DFT results

DFT (PBEsol) predicts that TaV3Nb2N6 (#174) has a crystallographic density D_x of 8.101 g/cm^3, an average nearest-neighbor distance ⟨d_NN⟩ of 1.969 Å, a unit cell dimension a of 5.036 Å, a c-axis length of 5.634 Å, an average distance between Ta and its 3 nearest neighbours of 2.109 Å and an average distance between V and its 3 nearest neighbours of 1.956 Å. r2SCAN meta-GGA gives CsRbPdBr5Cl (#44) a crystallographic density D_x of 4.294 g/cm^3, an average nearest-neighbor distance ⟨d_NN⟩ of 2.732 Å, a unit cell dimension a of 7.409 Å, a cell parameter along the b axis of 7.461 Å, a c-axis length of 10.63 Å and a nearest-neighbor distance averaged over Cl atoms of 2.355 Å.